## bare a-Al2O3, C atom (bonded to 3 H, and to Al of the surface) of intact adsorbed InMe3, coverage 0.90 per nm²
HSE06 ΔSCF on r2SCAN+rVV10 geometries results
remark: its lab check passed, but had no case like this; one small patch, and a learned potential made the glass; partly dissociated, with a bond stretched by over 18%; at best metastable, as a reacted form is lower
core-level C 1s binding energy (from the vacuum level of the adsorbate-free surface, calibrated to one measured line): 289.34 eV

## NH2/NH-terminated β-Si3N4(0001) with 6.0 NH2 nm⁻² and 6.0 NH nm⁻², C atom (in a molecule with no bond to the surface; bonded to 3 H and C; one of 12 alike) of intact adsorbed Hf(OtBu)4, coverage 0.67 per nm²
PBEsol ΔSCF on r2SCAN+rVV10 geometries results
remark: its lab check passed, but had no case like this
core-level C 1s binding energy (from the vacuum level of the adsorbate-free surface, calibrated to one measured line): 289.31 eV